First-principles data

With DD-PBE0 on HSE06 geometries, we obtain for Zr in an interstitial position (Zr$_\text{i}$) in diamond cubic Si (space group Fd$\bar{3}$m, #227) (charge 0, spin 1, about C3v symmetry, nucleus: Si with 4 Si at 2.31 to 2.35 Å, 4.84 Å from the atom with the most spin, mean of 3 alike) (remark: the ground state is unsure; not fully relaxed; the isotropic part lacks core polarization) an isotropic ²⁹Si hyperfine parameter A$_{iso}$ of -13.7 MHz and a ²⁹Si dipolar hyperfine coupling T (A∥ = a$_{iso}$ + 2T) of -0.60 MHz.